Crystal  Space group  Case  Theory  Result  experiment
K5AuI4  I4/mmm  temperature: 300, bands: hse06, doping: 19  Boltzmann transport at a constant relaxation time (r²SCAN's bands fitted to HSE06's, with spin-orbit coupling)  S (ne = 10¹⁹ cm⁻³, T = 300 K, constant τ) -327 μV/K; electron inertial (conductivity) effective mass at 300 K for n = 10¹⁹ cm⁻³ 0.65 m_e; electron Fermi-surface complexity factor (carrier density 10¹⁹ cm⁻³, T = 300 K) 2.7; n-type PF_max (300 K, τ = 10 fs) 7.9 μW/(cm K²); n-type PF_max (best axis, 300 K, τ = 10 fs) 11.8 μW/(cm K²); ratio of the maximum n-type power factor along the best axis to the worst-axis power factor at the same carrier concentration and 300 K 1000  -
Li2MgGeO4  Pmn21  -  strained cells' levels (r²SCAN, without spin-orbit coupling)  valence-band deformation potential 2.5 eV  -
Ru5Si3  Pbam  -  DFT (PBEsol)  volume per atom 12.8 Å³ per atom  -
Bi3AsTe6  R3m  -  r²SCAN+D4  density 7.26 g cm⁻³; ΔE vs. competing phases 22 meV atom⁻¹  -
In3Sn10Bi3  P-62m  -  r²SCAN+rVV10, with independent particles  thin-film extinction coefficient (k) at λ = 193 nm 1.93; thin-film refractive index (n) at λ = 193 nm 0.27  -
γ2′-AuCd  -  -  r2SCAN meta-GGA  density 13.65 g cm⁻³; ΔE vs. competing phases -2 meV atom⁻¹; cohesive energy (E_coh) 2.46 eV atom⁻¹; electronic density of states at the Fermi level N(EF) 0.25 per eV per atom  AuCd (trigonal, P31m): density = 14.02 g/cm³ (298 K, X-ray density, X-ray diffraction)
Na2ZnPtO4  P2/c  start: r²SCAN, carriers: electrons  G₀W₀@r²SCAN, with spin-orbit coupling where it matters, averaged at 300 K, over all directions  average electron effective mass (G0W0) 1.358 m_e  -
Pd3Te8  R-3  (11-20) face  r2SCAN meta-GGA  WF 4.79 eV  -